Calculated properties

crystal & symmetry & case & theory & remark & work function [eV] \\
\hline
NbWS2Se2 & Cm & sheet, 4 layers & r2SCAN+D3(BJ) & doubtful & 5.58 \\
CaZrCo4Si4 & C2/m & (010) surface, 3.8 Å film & r2SCAN & - & 4.30 \\
monoclinic FeNiB2(010) surface & #11 & thickness t = 9.0 Å & PBEsol & doubtful & 5.30 \\
zinc-blende InBi(110) surface & - & thickness t = 14.5 Å & WC & - & 3.96 \\
PdNiSi2 & Pmm2 & (110) surface, 6.8 Å film & r2SCAN+rVV10 & - & 4.88 \\
orthorhombic Co3Pd(100) surface & #44 & thickness t = 3.9 Å & PBEsol & - & 4.66 \\
Heusler MnNi2Sb & Fm-3m & (110) surface, 6.3 Å film & r2SCAN & - & 4.54 \\
CsCl-type LaZn & Pm-3m & (110) surface, 5.3 Å film & PBE+D4 & - & 2.84 \\
TiTaSi4 & Pmma & (100) surface, 5.3 Å film & LDA & - & 4.79 \\
ε-Ag3Sn & Pmmn & (100) surface, 4.8 Å film & LDA & doubtful & 4.81 \\
CuAuSn & - & slab cut parallel to the (001) plane, film thickness ca. 13 Å, Miller indices {001} in the underlying tetragonal lattice, Sb substitution at the outermost Sn positions & PBEsol & - & 4.72 \\
Cu2Al3 & P-3m1 & (10-10) surface, 14.4 Å film & PBE & - & 4.61 \\